Computed values

When h-BN-like Zn0.67Mg0.33O with 8.33% Al and 4.17% compensating vacancies on the cation sublattice, constrained to be planar (0 GPa, Zn26Mg16Al4O48 quasirandom supercell, single configuration) is calculated with r2SCAN+rVV10, the effective coordination number of O is 4.4 and the mean bond length of O is 2.002 Å.

When t-phase Hf0.5Zr0.5O2 (P42/nmc) with 6.25% Mg (cation-site basis) and 3.12% compensating O vacancies (O-site basis) (on a (111) polar-phase template at -2% epitaxial strain, in its own energetically favored orientation, one Hf15Zr15Mg2O62 quasirandom configuration) is calculated with r2SCAN+rVV10 (remark: the tetragonal cell is distorted, and is tetragonal only on average), the effective coordination number of O is 3.4 and the mean bond length of O is 2.135 Å.

We ran r2SCAN+rVV10 on t-phase (P42/nmc) HfO2 with Al and Gd dopants on 6.25% and 6.25% of the cation sites and compensating vacancies on 3.12% of the O sublattice (0 GPa, Hf28Al2Gd2O62 quasirandom supercell, single configuration) (remark: the tetragonal cell is distorted, and is tetragonal only on average) and found that its effective coordination number of O is 3.3 and its mean bond length of O is 2.113 Å.

We ran r2SCAN+rVV10 on antipolar orthorhombic (Pbca) HfO2 co-doped with 6.25 cat.% La and 6.25 cat.% Nb (on a (001) polar-phase template at -2% epitaxial strain, in its own energetically favored orientation, one Hf28La2Nb2O64 quasirandom configuration) and found that its effective coordination number of O is 3.3 and its mean bond length of O is 2.132 Å.

We ran r2SCAN+rVV10 on polar orthorhombic (Pca21) HfO2 with Ca on 6.25% of the cation sites and W on 6.25% of the cation sites (stress-free, one quasi-random Hf28Ca2W2O64 cell) and found that its effective coordination number of O is 3.3 and its mean bond length of O is 2.115 Å.